First-principles data

Y2AuZn [Fm-3m]; DFT (r2SCAN); density of states within about 0.4 eV of the Fermi level 0.617 states/eV per atom
EuRhSi3 [I4mm]; DFT-PBEsol; density of states within about 0.4 eV of the Fermi level 1.279 states/eV per atom; spin polarisation near the Fermi level 76.05 %; largest spin moment on one atom 6.608 μB
D03 Cu3Al, Mg replacing Cu (next to 4 Al and 4 Cu), 1/24 substitution; DFT (r2SCAN); density of states within about 0.4 eV of the Fermi level 0.266 states/eV per atom
Fe3Co2Ni7 [C2]; BEEF-vdW; density of states within about 0.4 eV of the Fermi level 0.795 states/eV per atom; spin polarisation near the Fermi level -57.19 %; largest spin moment on one atom 2.776 μB
Fe3Pt [Pm-3n], Co substituting for Fe, 1 in 24; DFT (r2SCAN); density of states within about 0.4 eV of the Fermi level 0.517 states/eV per atom; spin polarisation near the Fermi level -48.73 %; net spin moment of the cell 72.96 μB; largest spin moment on one atom 3.129 μB
Ti6N [P-31m], O substituting for N, 1 in 4; DFT (r2SCAN); density of states within about 0.4 eV of the Fermi level 0.811 states/eV per atom
TiNb7Al4C4 [P3m1], Mo replacing Nb (site 3 of 7), 14.3% Mo substitution; WC+SOC; density of states within about 0.4 eV of the Fermi level 0.402 states/eV per atom
HfTi2Si3 [C2]; DFT (r2SCAN); density of states within about 0.4 eV of the Fermi level 0.394 states/eV per atom; shear modulus (Hill average) 98.42 GPa; Young's modulus (Hill average) 243.6 GPa; energy of mixing from TiSi and HfSi in the Cmcm structure 21.33 meV/atom; Poisson's ratio (Hill average) 0.237; longitudinal speed of sound in a polycrystal 6.691 km/s
HfSi [Fm-3m]; AM05; density of states within about 0.4 eV of the Fermi level 0.285 states/eV per atom
FeNi3B2 [C2]; DFT-PBEsol; density of states within about 0.4 eV of the Fermi level 0.708 states/eV per atom; spin polarisation near the Fermi level -24.53 %; shear modulus (Hill average) 114.2 GPa; Young's modulus (Hill average) 300.3 GPa; largest spin moment on one atom 1.841 μB; Poisson's ratio (Hill average) 0.315
Ti2Mo [I4/mmm]; r2SCAN+SOC; density of states within about 0.4 eV of the Fermi level 1.435 states/eV per atom
blue gold (AuIn2); hybrid DFT (HSE06); density of states within about 0.4 eV of the Fermi level 0.278 states/eV per atom